DFT results

MACE-MPA-0 (machine-learned potential) predicts that Na4LiSbO5 [Cm] has a polycrystalline transverse sound velocity of 3.204 km/s and a θ_D^el of 447.2 K.
MACE-MPA-0 (machine-learned potential) predicts that ScTiCo4Ga6 [Amm2] has a polycrystalline transverse sound velocity of 2.089 km/s and a θ_D^el of 288.3 K.
PET-OMat-S+D3(BJ) (machine-learned potential) predicts that ordered Ga2Te2.5Se0.5 [#1] has a polycrystalline transverse sound velocity of 1.804 km/s and a θ_D^el of 191.9 K.
SevenNet-l3i5 (machine-learned potential) predicts that MnCoPd2Ni8 [#2] has a polycrystalline transverse sound velocity of 2.547 km/s and a θ_D^el of 374.4 K.
MACE-MPA-0 (machine-learned potential) gives VInGa3 [#166] a polycrystalline transverse sound velocity of 2.476 km/s and a θ_D^el of 299.0 K.
PET-OMat-S (machine-learned potential) gives Ba4Rh2AgAuN2 [#139] a polycrystalline transverse sound velocity of 1.952 km/s and a θ_D^el of 219.3 K.
HSEsol gives Ba2SrMg3O6 [C2] a polycrystalline transverse sound velocity of 3.075 km/s and a θ_D^el of 406.4 K.
B3LYP predicts that CaCu3SiGe3O12 [R-3] has a polycrystalline transverse sound velocity of 4.887 km/s and a θ_D^el of 765.6 K.
MACE-MPA-0 (machine-learned potential) predicts that Cu3AgCd2Ge2S2Te6 [#1] has a polycrystalline transverse sound velocity of 1.638 km/s and a θ_D^el of 180.2 K.
MACE-MPA-0 (machine-learned potential) predicts that La3Zn2CdGa9 [#22] has a polycrystalline transverse sound velocity of 2.257 km/s and a θ_D^el of 272.4 K.
PET-OMat-S (machine-learned potential) predicts that Mn4AlGa3Ge4 [I4mm] has a polycrystalline transverse sound velocity of 2.765 km/s and a θ_D^el of 371.9 K.
DFT-PBEsol predicts that Ba4SbI5 [C2/m] has a polycrystalline transverse sound velocity of 1.082 km/s and a θ_D^el of 97.92 K.
PET-MAD-S 1.6 (machine-learned potential) gives Cs3KLi2Sb2 [Pm] a polycrystalline transverse sound velocity of 1.425 km/s and a θ_D^el of 136.4 K.
DFT (r2SCAN) predicts that Fe2Co3Pd3 [P3m1] has a polycrystalline transverse sound velocity of 2.476 km/s and a θ_D^el of 352.7 K.
SevenNet-l3i5 (machine-learned potential) gives VPd6CuAu [#8] a polycrystalline transverse sound velocity of 1.982 km/s and a θ_D^el of 269.1 K.
PET-OMat-S (machine-learned potential) gives Hf6Co4Cu5Au [Amm2] a polycrystalline transverse sound velocity of 2.057 km/s and a θ_D^el of 274.4 K.
Stillinger-Weber (force field) predicts that Cd2Zn4S2TeSe3 [#8] has a polycrystalline transverse sound velocity of 2.618 km/s and a θ_D^el of 299.3 K.
PET-OMAD-S (machine-learned potential) gives Ba3Sr3Sn2PbGe3 [#5] a polycrystalline transverse sound velocity of 1.733 km/s and a θ_D^el of 178.2 K.
DFT (r2SCAN) gives Al6Sb5As [#189] a polycrystalline transverse sound velocity of 2.036 km/s and a θ_D^el of 241.6 K.
DFT-PBEsol predicts that LiCuAlGaSe4 [#82] has a polycrystalline transverse sound velocity of 2.253 km/s and a θ_D^el of 268.5 K.
Stillinger-Weber (force field) gives ZnCd2Hg4STe6 [#8] a polycrystalline transverse sound velocity of 1.592 km/s and a θ_D^el of 168.1 K.
DFT-PBEsol predicts that Mg2LaPt [#63] has a polycrystalline transverse sound velocity of 2.123 km/s and a θ_D^el of 248.7 K.
PET-OMAD-S (machine-learned potential) gives YScTa2Ir4Sb2P2 [#6] a polycrystalline transverse sound velocity of 2.282 km/s and a θ_D^el of 284.6 K.
PET-MAD-S 1.6 (machine-learned potential) predicts that CdSnBiSb [#24] has a polycrystalline transverse sound velocity of 1.625 km/s and a θ_D^el of 163.2 K.